[rev-vdW-DF2] an adlayer of atomic Pt on Si-terminated PtSi(011) (axes b < a < c), 1.58 nm² cell (remark: the surface itself rearranges; may be far too high, as forms that rebuild the surface were set aside): Φ(θ = 17.7 nm⁻²) = 5.58 eV, average Bader charge per adsorbate at a coverage of 17.7 nm⁻² = -0.28 e
[ωB97M-V//r2SCAN+rVV10] amorphous HfO2 with 6.7×10¹⁴ OH/cm², H2O adsorbed on a full inhibitor layer of trimethoxy(propyl)silane (bound by Si(nPr)(OMe)3 + H* → SiC5H13O2* + CH4O; 2.5 per nm²), slab cell with a surface area of 1.19 nm² (remark: r2SCAN+rVV10 missed its lab check on layers' densities and losses; one patch of a glass that a learned potential made): adsorption energy for molecular (undissociated) adsorption, negative if favorable = -0.72 eV
[rev-vdW-DF2] net ALD reaction TaF5(g) + 13/4 SiH3N(CH3)2(g) → TaSi2(s) + 13/2 H2(g) + 13/4 CH3NCH2(g) + 5/4 SiF4(g) (remark: this method missed its lab check, putting depositions too far uphill): reaction energy (electronic) = 1.92 eV, Gibbs free energy change at 200 °C for gaseous reactants and products each at 1 bar = -2.49 eV, Gibbs free energy change at 300 °C for gaseous reactants and products each at 1 bar = -3.26 eV, Gibbs free energy change at 400 °C for gaseous reactants and products each at 1 bar = -4.04 eV
[HSE06 on r2SCAN geometries] InGaZnO4 (R3m) with Al on 11.1% of the Zn sites (1.4×10²¹ cm⁻³), crystal with Ga and Zn in separate layers, periodic array of neutral dopants, at the undoped r2SCAN lattice, no spin-orbit coupling (remark: not checked against measurements): EF − EC = 1.362 eV
[DFT-PBEsol] single Pt adatom on a 1-ML pseudomorphic Pt film on Ru(0001) (remark: the same calculation in r2SCAN+rVV10 missed its lab check on metal adatoms; the added element's arrangement is assumed): adatom adsorption energy, E_ads = E(slab+atom) − E(slab) − E(atom) = -4.435 eV
[ωB97X-D3(BJ)] gaseous SnFBr2⁺, singlet, cation of: dibromofluorotin: charge on the Sn atom from Hirshfeld population analysis (HPA) = 0.90 e, charge on the F atom from Hirshfeld population analysis (HPA) = -0.20 e, net charge on each Br atom from Hirshfeld population analysis = 0.15 e
[DFT (r2SCAN)] bixbyite indium(III) oxide, Al on the In site, minimum-energy configuration at every charge state (remark: the supercell may bias an open shell's anisotropy; not checked against measurements): lowest of the three principal elastic dipole components, charge +1, Fermi level pinned to the VBM (positive = lattice dilation) = -13.2 eV, elastic dipole tensor, middle principal component, q = +1, EF at VBM, positive if the defect expands the lattice = -9.7 eV, largest principal elastic dipole component, q = +1, Fermi level referenced to and set at the VBM (positive sign for lattice dilation) = -9.1 eV
[r2SCAN with HSE06 band edges] alpha-aluminum oxide, Br on the O site, optimal growth conditions for doping, Br at -1.67 eV and O at -5.51 eV on a chemical-potential scale where the pure elements are 0 (remark: not checked against measurements): energy of formation for net charge +2 with the electron chemical potential at the VBM = 0.70 eV, energy of formation for net charge +1 with the electron chemical potential at the VBM = 1.26 eV, energy of formation for net charge -1 with the electron chemical potential at the VBM = 16.87 eV, ΔHf (EF = E_VBM + Eg/2) = 5.31 eV
[rev-vdW-DF2] the reaction CH4* → CH3* + H* on Rh(111) (remark: this method missed its lab check): Ea from the adsorbed reactant = 0.62 eV, saddle-point energy with respect to the gaseous reactant = 0.47 eV
[HSE06 + Boltzmann transport with a constant mean free path] SrZnSi [#194], r2SCAN-relaxed structure (remark: not checked against measurements): Δρ⊥/ρ0 (orbital, averaged over three axes, Bλ = 100 T·nm) = 2.0 %, Δρ⊥/ρ0 (orbital, averaged over three axes, Bλ = 1000 T·nm) = 120 %, relative resistivity change from orbital motion in a longitudinal magnetic field, averaged over three axes at Bℓ = 100 T nm = 0.062 %, relative resistivity change from orbital motion in a longitudinal magnetic field, averaged over three axes at Bℓ = 1000 T nm = 1.6 %
[DFT (r2SCAN)] amorphous phase of InGaZnO4 (3 K/ps quench), O atom (neighbours Ga at 1.85 Å (which has 3 O), In at 2.18 Å (5 O), In at 2.20 Å (6 O); 3.18 Å from the defect) at an O vacancy (charge +1; the missing O was bonded to 1 Ga and 3 Zn; nearest metals Ga at 1.8 Å, Zn at 2.1 Å, Zn at 2.9 Å, Zn at 3.1 Å and Ga at 3.3 Å) (remark: not checked against measurements; a learned potential made the glass; it may ionize in a larger cell; this form is never the stable one in HSE06): isotropic ¹⁷O hyperfine constant a_iso = -40.2 MHz, ¹⁷O hyperfine tensor eigenvalue closest to zero = -29.5 MHz, principal ¹⁷O HFCC (middle in magnitude) = -29.6 MHz, principal value of A(¹⁷O) with the largest magnitude = -61.3 MHz
[r2SCAN+rVV10 on rev-vdW-DF2 geometries] bare Cu(111), ordered monolayer of the carboxylic acid C12H25NO2 (R-COOH → RCOO* + ½ H2, R = 11-aminoundecyl), 3.64 molecules per nm², 1 per cell (remark: not checked against measurements): average reaction energy per adsorbate (uncoated surface and gas as reference, negative = favourable) = -1.77 eV, work function of the bare surface = 4.95 eV
[DFT-PBEsol] La-doped polar orthorhombic ZrO2 (Pca2₁) with La on 6.25% of cation sites and charge-compensating vacancies on 1.56% of O sites, (001) film, +1% biaxial strain, Zr30La2O63 SQS cell, single domain, axis 1 = long axis, axis 3 ∥ P (fluorite reference) (remark: not checked against measurements): effective piezoelectric coefficient d33,f of a clamped film along the film normal = -5.72 pm/V
[r2SCAN ΔSCF on r2SCAN+rVV10 geometries] pristine iridium (111) substrate, N atom (in NH2; bonded to 2 H, and to 2 Ir of the surface) of the adsorbed product of the step NH3 → NH2* + H* (NH3 dissociates at a bond to H), θ = 0.98 nm⁻² (remark: the product may have lower forms): N 1s core-level binding energy relative to EF (calibrated against one experimental peak) = 398.38 eV
[harmonic transition-state theory on RPBE//rev-vdW-DF2] reaction Rh(CH3NC(CH2)NCH3)* → Rh* + CH3NC(CH2)NCH3* on Si-terminated MnP-type RhSi(011) (axes b < a < c) (remark: no saddle was found on the path): log10 k_fwd (s⁻¹) at 200 °C = 6.2, log10 k_fwd (s⁻¹) at 300 °C = 7.7, log10 k_fwd (s⁻¹) at 400 °C = 8.7, log10(k_rev/s⁻¹) at 300 °C, per site at unit coverages = 13.1
[one-shot HSE06 on r2SCAN+rVV10 orbitals and geometries] Pca2_1 ZrO2 (001) slab in vacuum (6 cation layers), c as the polar axis, each termination takes up 1 HF per cell of area 27 Å², terminations named for their as-cleaved polarity (remark: not checked against measurements; the film left that phase as it relaxed, and what it became depends on the search): slab energy in excess of the bulk crystal and free HF at 0 K, divided by the total area of both surfaces = -0.021 J m⁻², relative energy (references: bulk monoclinic P21/c and free HF, 0 K) = 56.7 meV per cation
[HSE06 on r2SCAN+rVV10 geometries] silicon-doped Hf0.5Zr0.5O2, monoclinic P21/c polymorph, 6.25% cation-site doping, εxx = εyy = -2% referred to the polar phase's (111) plane, this phase's own lowest-energy orientation, one SQS realization, Hf15Zr15Si2O64 (remark: not checked against measurements; the monoclinic phase is strongly distorted): calculated band gap Eg (counting any defect levels) = 5.75 eV
[a collision-limit estimate on ωB97M-V//PBE0-D3(BJ)] gas-phase reaction GaCl2(NCO) → GaCl2 + NCO (remark: not checked against measurements): log₁₀ of the upper-bound high-pressure-limit rate coefficient in s⁻¹ at 200 °C = -25.3, log₁₀ of the upper-bound high-pressure-limit rate coefficient in s⁻¹ at 300 °C = -17.6, log₁₀ of the upper-bound high-pressure-limit rate coefficient in s⁻¹ at 400 °C = -12.3
[CCSD(T)//ωB97X-D3(BJ)] gaseous FeI, name: iron monoiodide (remark: not checked against measurements; probably a little low, as the bonds to iodine come out too short): anion vertical detachment energy = 1.79 eV
[r2SCAN+rVV10 with PBEsol's Born charges and ε∞] perovskite-structured PbTiO3, (001) epilayer, biaxial strain -3%, SG P4mm, pseudocubic a ≤ b, single domain, T = 0 K, const. strain (remark: this method missed its lab check; functionals give different forms of the perovskite cell; the cell is polar, so this may be a frozen ferroelectric's response): secant permittivity along the film normal between ±1 MV/cm = 22.5, induced polarization along the film normal at E = 1 MV/cm (stiffer bias polarity) = 1.88 μC/cm², out-of-plane energy storage density at 1 MV/cm (stiffer polarity) = 0.96 J/cm³
[rev-vdW-DF2//r2SCAN+rVV10] Co(0001) at full monolayer H* coverage on fcc sites, reaction SiMe3(NMe2) → C5H14NSi* + H* (by C-H scission; SiMe3(NMe2) = (dimethylamino)trimethylsilane), slab cell with a surface area of 0.84 nm² (remark: r2SCAN+rVV10 missed its lab check on barriers): energy barrier with respect to the adsorbed state = 1.87 eV, transition-state energy relative to the separated reactants = 1.29 eV
[r2SCAN + T-matrix] silicon-I, Zn at a substitutional site, charge state 0, 2 unpaired spins (remark: not checked against measurements; leaves out scattering by the defect's spin or reorientation; rough, as its electronic state depends on the k-points; sensitive to a small gap between the defect's levels): resonance frequency for phonon scattering = 2.9 THz
[DFT (r2SCAN)] Al on a grain-boundary Sc site in L12 Al3Sc (Σ11 symmetric tilt, plane (113), axis [1-10]), one antisite atom per 1.11 nm², most stable site: shortest Al-Al bond length at the antisite atom = 2.74 Å, shortest Al-Sc interatomic distance around the antisite = 2.81 Å, Bader charge of the Al antisite = -0.06 e, site volume of the Al antisite atom by Voronoi analysis = 17.3 Å³
[DFT-PBEsol] pseudomorphic Os overlayer on Cu(110) (remark: the same calculation in r2SCAN+rVV10 missed its lab check on wetting; a stack has a lower form in a 2×2 cell): ΔEf (ML 1) per atom vs. unstrained bulk metal, negative for wetting = 2.07 eV, layer 2 addition energy per atom, relative to the equilibrium bulk metal = -0.11 eV, areal energy cost of depositing the first monolayer from the bulk metal (negative if favorable) = 3.70 J m⁻², energy released per atom on forming the first monolayer from free gas-phase atoms (positive if exothermic) = 7.39 eV, ΔE_bury per atom (first ML beneath one substrate layer) = -0.87 eV
[ωB97M-V//ωB97X-D3(BJ)] FeF(CO)2⁻ + F dissociation channel of electron attachment to an isolated FeF2(CO)2 molecule (remark: not checked against measurements; spin-contaminated): thermochemical threshold at 0 K = 3.06 eV
[DFT (r2SCAN)] O at an interstitial site in amorphous In-Ga-Zn oxide (In:Ga:Zn = 2:1:1 at. ratio), at a site where it rests at charge 0 as a peroxide ion, with O bonded to Zn at 2.06 Å, In at 2.18 Å, In at 2.40 Å, and O bonded to In at 2.16 Å, In at 2.19 Å, Zn at 2.28 Å, Fermi level at the conduction band minimum, against ½O2 (remark: a learned potential made the glass; not checked against measurements, and a related check on crystals missed; one site in one model): defect formation energy, q = 0 = 0.85 eV, defect formation energy, q = -2 = -0.55 eV
[DFT (r2SCAN)] non-crystalline In–Ga–Zn oxide with [In]:[Ga]:[Zn] = 1:1:2, O atom (bonded to 1 In and 2 Zn at 1.83 to 2.04 Å), quenched structure 6, no defects (remark: such values missed their lab check; a learned potential made the glass): ¹⁷O C_Q = 4.94 MHz, EFG asymmetry parameter η = 0.51
[r2SCAN-D4//ωB97X-D3(BJ)] gas-phase dissociative electron attachment e⁻ + AlMe(SMe) → Al(SMe)⁻ + CH3 (remark: not checked against measurements): thermochemical threshold at 0 K = 1.30 eV
[ωB97M-V//ωB97X-D3(BJ)] gaseous AlF2(CO), name: carbonyldifluoroaluminium (remark: not checked against measurements): AIE = 7.33 eV
[LAK on r2SCAN geometries] non-crystalline In–Ga–Zn oxide with [In]:[Ga]:[Zn] = 3:1:2, In atom (bonded to 5 O; to 6 O without the defect; 2.10 Å from the defect) at an O vacancy (charge 0; the missing O was bonded to 3 In; nearest metals In at 1.8 Å, In at 1.8 Å, In at 2.1 Å, Ga at 3.6 Å and Zn at 3.7 Å) (remark: such values missed their lab check, which had only other elements; a learned potential made the glass): ¹¹⁵In C_Q = -163 MHz
[PBE0-D3(BJ)] gaseous NbF5(py), py: pyridine: dipole moment μ = 6.82 D, HOMO level = -8.72 eV, calculated ε_LUMO − ε_HOMO = 6.15 eV, zero-point correction = 270.1 kJ/mol, standard entropy S° at 298 K = 462 J/(mol K), harmonic ν̃ of the most intense IR band = 670 cm⁻¹
[r2SCAN+rVV10] dicobalt hexacarbonyl tert-butylacetylene adsorbed on amorphous SiO2 with 4.1 OH per nm², not dissociated, surface concentration 0.69E14 cm-2 (remark: one small patch, and a learned potential made the glass; the surface is metastable, as it has a lower form): deformation energy of the substrate = 0.05 eV, ΔE_def of the adsorbate = 0.09 eV, interaction energy between the deformed adsorbate and the deformed surface = -1.17 eV, E_ads,nl (nonlocal dispersion part of the adsorption energy) = -0.85 eV